First-principles data

V3Ba2O9 (001) surface (P2_1), outermost layer O, subsurface BaO, from the bulk band edges; HSE06 hybrid DFT; ionisation energy 6.22 eV
HgCu2SiSe2S2 (001) surface (C2), outermost layer a half layer of Hg, subsurface Se, from the bulk band edges; r2SCAN meta-GGA; ionisation energy 4.90 eV
C16H20Cl2FeMnN6O2 (01-2) surface (P-1), outermost layer HN, subsurface a half layer of H, CH and C3H, from the bulk band edges; r2SCAN+rVV10; ionisation energy 5.44 eV
YAgSe2 (P-421m), (100) surface, ending in Se over YAg, from the bulk band edges; r2SCAN meta-GGA; ionisation energy 5.98 eV
GeSbTe3 (R-3), (10-14) surface, ending in Te over Ge, from the bulk band edges; r2SCAN+rVV10; ionisation energy 5.02 eV
RuMo2S4 (P-1), (010) surface, ending in S over MoS, from the bulk band edges; r2SCAN meta-GGA; ionisation energy 5.24 eV
Sb2Te3 (01-13) surface (P-3m1), outermost layer Te, subsurface Sb, from the bulk band edges; HSE06 hybrid DFT; ionisation energy 4.69 eV
α-Al4SiC4 (10-10) surface, outermost layer Al3C2, subsurface Al2Si2C4, from the bulk band edges; r2SCAN meta-GGA; ionisation energy 4.56 eV
InAgTeS (110) surface (I2_12_12_1), outermost layer S, subsurface AgIn, from the bulk band edges; HSE06 hybrid DFT; ionisation energy 5.94 eV
RuBiO4 (110) surface (C2/c), outermost layer O, subsurface Bi, from the bulk band edges; HSE06 hybrid DFT; ionisation energy 6.35 eV
Na2CrO4·4H2O (011) surface (P2_1/c), outermost layer H, subsurface H and Na2O3, from the bulk band edges; r2SCAN meta-GGA; ionisation energy 6.99 eV
ZrPbF6 (110) surface (Cmme), outermost layer 2 F, subsurface F, from the bulk band edges; r2SCAN meta-GGA; ionisation energy 8.62 eV
celestine (SrSO4) (Pnma), (100) surface, outermost layer O, subsurface S, 2 O and Sr, from the bulk band edges; HSE06 hybrid DFT; ionisation energy 10.27 eV
Sc2VO8As (101) surface (I-4m2), outermost layer Sc, subsurface 2 O, O and OAs, from the bulk band edges; r2SCAN meta-GGA; ionisation energy 7.04 eV
BaY2ZnO5 (Pnma), (001) surface, ending in BaO over Y, from the bulk band edges; r2SCAN meta-GGA; ionisation energy 3.86 eV
Y2CaS4 (100) surface (Pnma), outermost layer a half layer of S, subsurface a half layer of S, Y, Ca, Y, S, S, S, S, Y, Ca, Y and 2 S, from the bulk band edges; r2SCAN meta-GGA; ionisation energy 6.44 eV
ordered ZnSn0.5Si0.5As2 (001) surface (I-42m), outermost layer a half layer of Zn, subsurface 2 As, from the bulk band edges; r2SCAN meta-GGA; ionisation energy 4.50 eV
Bi2B8O15 (101) surface (P-1), outermost layer B, subsurface a half layer of O, a half layer of B, a half layer of O, O and O, from the bulk band edges; r2SCAN meta-GGA; ionisation energy 6.61 eV
MoF3 (R-3c), (0001) surface, ending in half a plane of Mo over 3 F, from the bulk band edges; r2SCAN+U; ionisation energy 7.30 eV
Zn3Sr4F14 (11-20) surface (P-62m), outermost layer 2 F, subsurface 2 F and Sr4F2, from the bulk band edges; HSE06 hybrid DFT; ionisation energy 8.94 eV
Hf2N2S (Immm), (001) surface, ending in half a plane of S over Hf, from the bulk band edges; HSE06 hybrid DFT; ionisation energy 6.99 eV
SnGa4Sb2Se (101) surface (I-42m), outermost layer Ga, subsurface Se, from the bulk band edges; r2SCAN+rVV10; ionisation energy 4.51 eV
Nb2SrBa3O9 (01-11) surface (P-3m1), outermost layer a half layer of BaO, subsurface Ba, from the bulk band edges; r2SCAN meta-GGA; ionisation energy 3.89 eV
C2H6CdO6 (P21/c), (010) surface, ending in HO over O, from the bulk band edges; r2SCAN+rVV10; ionisation energy 7.28 eV
Y3GaS6 (Cmc21), (110) surface, ending in S over Y, from the bulk band edges; HSE06 hybrid DFT; ionisation energy 6.33 eV
Mg2SrO3 (001) surface (Immm), outermost layer SrO, subsurface Mg, from the bulk band edges; HSE06 hybrid DFT; ionisation energy 4.72 eV
CsSiP2O7F (100) surface (P2_1), outermost layer O, subsurface F, O and Si, from the bulk band edges; HSE06 hybrid DFT; ionisation energy 9.28 eV
InSiO3 (P-31m), (0001) surface, ending in In over 3 O, from the bulk band edges; HSE06 hybrid DFT; ionisation energy 6.40 eV
C20H44Li2N4 (P-1), (100) surface, ending in H (out of 3 H) over 2 H (out of 3 H) and CH, from the bulk band edges; r2SCAN+rVV10; ionisation energy 3.56 eV
Ag2MgGaF7 (Imma), (110) surface, ending in half a plane of F over F and F, from the bulk band edges; HSE06 hybrid DFT; ionisation energy 7.92 eV
YOF (101) surface (Pnma), outermost layer Y, subsurface F, from the bulk band edges; HSE06 hybrid DFT; ionisation energy 6.73 eV
VO2 (010) surface (Pca2_1), outermost layer O, subsurface V, O and O, from the bulk band edges; HSE06 hybrid DFT; ionisation energy 7.70 eV